DFT (r2SCAN) gives the Cu-F pair (Cu on Mo's site and F off-centre on a vacant Mo site) in Mo in Im-3m (108-site supercell, 2.58 Å apart, on lattice sites 2.73 Å apart, sharing 1 host neighbour, F beside 4 Mo) a relaxation volume change ΔV_rel on pairing of 0.2 Å^3, a largest displacement among the host lattice atoms of 0.08 Å, a q_Bader(Cu) of -0.35 e, a shortest copper-molybdenum distance of 2.61 Å, a Cu off-site displacement of 0.20 Å and a q_Bader(F) of -0.78 e.